Simulation summary

According to DFT-r2SCAN, a Zn atom (bonded to 4 O; 3.88 Å from the defect) at interstitial H (charge -1; as a hydroxyl; nearest metals Ga at 2.3 Å, Ga at 2.6 Å, In at 2.9 Å, Ga at 2.9 Å and Zn at 3.0 Å) in amorphous InGaZnO4 (cooled at 270 K/ps) (remark: such values missed their lab check; a learned potential made the glass; metals trap two of the electrons, and in HSE06 such forms are almost never as stable as charge +1; includes a lasting rearrangement of the glass) has a C_Q (e²qQ/h) of ⁶⁷Zn of -8.4 MHz and an EFG asymmetry parameter η of 0.52.